Computed values

amorphous form of InGaZnO₄, O atom (bonded to 2 In and 1 Ga at 1.86 to 2.14 Å), defect-free, quenched sample 8; r2SCAN (remark: such values missed their lab check; a learned potential made the glass); electric quadrupole coupling constant C_Q of the O-17 nucleus 4.35 MHz; electric field gradient asymmetry parameter 0.32